r²SCAN+rVV10 with dielectric-dependent hybrid r²SCAN band edges gives a film of ZnSnP₂(101) on ZnSiAs₂(101), fit 2 (remark: not checked against measurements) a valence band offset of the film with respect to the substrate of -0.19 eV and a conduction band offset of the film with respect to the substrate of -0.18 eV.